DFT results

crystal & system & functional & remark & heaped or upright minus flat-lying energy difference [eV] \\
\hline
Pd_n (n = 6) on bare rutile-phase TiO$_2$(110) & before reaction with the surface & rev-vdW-DF2 & the same calculation in r2SCAN+rVV10 missed its lab check; depends on the slab's thickness & -0.63 \\
Mn_6/β-Si$_3$N$_4$(0001) (bare surface) & before reaction with the surface & HSE06+D3(BJ)//r2SCAN+rVV10 & the same calculation in r2SCAN+rVV10 missed its lab check; an atom lies within the surface; the program warned about an electronic state; the surface is metastable, as it has a lower form; the flat form isn't level & 0.62 \\
6-atom Au cluster on TiN(111) capped by 1 ML F occupying the N sites of the following layer & before reaction with the surface & RPBE & the same calculation in r2SCAN+rVV10 missed its lab check; a larger cell may hold a lower, longer shape; an idealized termination & 0.04 \\
Nb_4 cluster on monolayer MoTe$_2$ & before reaction with the surface & HSE06+D3(BJ)//r2SCAN+rVV10 & the same calculation in r2SCAN+rVV10 missed its lab check; the program warned about an electronic state & -0.69 \\
Re4/Co(0001) & before reaction with the surface & r2SCAN+rVV10 & this method missed its lab check; the program warned about an electronic state & 1.97 \\
Mn cluster with 4 atoms on θ-TaN(0001), the next N sites being fully occupied by NH & before reaction with the surface & RPBE & the same calculation in r2SCAN+rVV10 missed its lab check; rests on an intact structure that is metastable against reacting with the surface; an idealized termination & -0.72 \\
a 4-atom Pt cluster on monolayer 1T-PtSe2 & unreacted with the surface & rev-vdW-DF2 & the same calculation in r2SCAN+rVV10 missed its lab check; rests on an intact structure that is metastable against reacting with the surface & -0.43 \\
supported Zn_5 cluster on hydroxylated α-Al$_2$O$_3$(0001) at a bridging-OH density of 15.3 nm⁻² & before reaction with the surface & rev-vdW-DF2 & the same calculation in r2SCAN+rVV10 missed its lab check; the flat form isn't level & -0.29 \\
Ru2 cluster adsorbed on the clean (001) surface of monoclinic WO$_3$ & before reaction with the surface & r2SCAN+rVV10 & this method missed its lab check; an atom lies within the surface; may include a change of the surface itself & 0.74 \\
adsorbed antimony cluster of 2 atoms on clean TaC(100) & before reaction with the surface & r2SCAN+rVV10 & this method missed its lab check; the flat form may be barely stable, or a saddle & 1.56 \\
Fe_4 cluster on monolayer WS$_2$ & before reaction with the surface & rev-vdW-DF2 & the same calculation in r2SCAN+rVV10 missed its lab check; the flat form isn't level & -0.75 \\
a 6-atom W cluster on bare monoclinic ZrO2(-111) & unreacted with the surface & r2SCAN+rVV10 & this method missed its lab check; rests on an intact structure that is metastable against reacting with the surface & -1.52 \\